{"formula": "MnSnSe4", "sg": "C2/m", "case": "sheet, 1 layer", "xc": "optB86b-vdW", "density of electronic states g(E) within roughly 0.2 eV on either side of the Fermi level [states/eV per atom]": 0.251, "spin polarisation in the vicinity of the Fermi level [%]": 1.00, "largest local spin magnetic moment μ_spin [μ_B]": 2.991}
{"formula": "SrCa5Mg4", "sg": "P4/mmm", "xc": "vdW-DF3-opt1", "density of electronic states g(E) within roughly 0.2 eV on either side of the Fermi level [states/eV per atom]": 1.045}
{"formula": "MgAg₃Zn₃(10-10) surface", "sg": "P6₃/m", "case": "13.0 Å film", "xc": "r²SCAN", "γ_surf [J/m2]": 1.0}
{"formula": "Ni₂AuCu(110) surface", "sg": "P4mm", "case": "7.7 Å film", "xc": "WC", "density of electronic states g(E) within roughly 0.2 eV on either side of the Fermi level [states/eV per atom]": 1.241, "spin polarisation in the vicinity of the Fermi level [%]": -68.20, "largest local spin magnetic moment μ_spin [μ_B]": 0.631}
{"formula": "HgHfTiAg", "sg": "Cmm2", "xc": "TM", "density of electronic states g(E) within roughly 0.4 eV on either side of the Fermi level [states/eV per atom]": 0.542}
{"formula": "In₆AsSb₅(010) surface", "sg": "Amm2", "case": "8.9 Å film", "xc": "EV93", "density of electronic states g(E) within roughly 0.2 eV on either side of the Fermi level [states/eV per atom]": 0.452}
{"formula": "Nb₂TeSeS₂", "sg": "Pm", "xc": "r²SCAN+D3(BJ)", "remark": "doubtful: it includes the strain energy of another functional's geometry", "ΔHf [eV/atom]": -1.0}
{"formula": "zircon-type holmium chromate(V)", "xc": "MS1", "largest local spin magnetic moment μ_spin [μ_B]": 3.792}
{"formula": "USbTe", "sg": "P4/nmm", "case": "neutral Sb(Te) center, 24-atom cell", "xc": "PBEsol", "density of electronic states g(E) within roughly 0.4 eV on either side of the Fermi level [states/eV per atom]": 2.152, "spin polarisation in the vicinity of the Fermi level [%]": 85.16, "total magnetic moment per cell [μ_B]": 19.41, "largest local spin magnetic moment μ_spin [μ_B]": 2.267}
{"formula": "CaCu3Ge4O12", "sg": "Im-3", "xc": "r²SCAN+rVV10", "magnetization M [μB/atom]": 0.1}
{"formula": "HfZrSbAs", "sg": "P-6m2", "case": "neutral v(As) center, 32-atom cell", "xc": "HSE12", "density of electronic states g(E) within roughly 0.4 eV on either side of the Fermi level [states/eV per atom]": 0.363}
{"formula": "Cd₄AlGa₃As₄S₄", "sg": "R3m", "xc": "HSE06", "calculated VBM–CBM gap [eV]": 1.5}